DFT results

baddeleyite-type hafnium(IV) oxide, rhenium-for-hafnium substitution, total magnetic moment 1 μB for q = +2 and 2 μB for q = +1 by HISS (remark: the host also self-traps holes; from an extrapolated curve; such barriers missed their lab check, and real ones can be far lower) => classical hole trapping barrier from configuration-coordinate potential energy curves, defect charge +1 before capture 0.33 eV
amorphous InGaZnO₄ surface with an OH density of 6.9 nm⁻², reaction O-SnMe(NMe2)2* + H2O → O-SnMe(NMe2)(OH)* + HNMe2 (co-reactant's ligand exchange; following O-H* + SnMe(NMe2)3 → O-SnMe(NMe2)2* + HNMe2; the grafted Sn is bonded to two O of the surface), 1.16 nm² supercell by rev-vdW-DF2//r2SCAN+rVV10 (remark: r2SCAN+rVV10 missed its lab check on barriers; a higher saddle may lie on the way; one patch of a glass that a learned potential made) => activation barrier relative to the adsorbed state 0.56 eV, ETS − E(separated reactants) -0.31 eV, activation energy of the reverse reaction starting from the adsorbed products 0.50 eV, maximum uphill energy along the full pathway through desorption, from any state to any later one 0.56 eV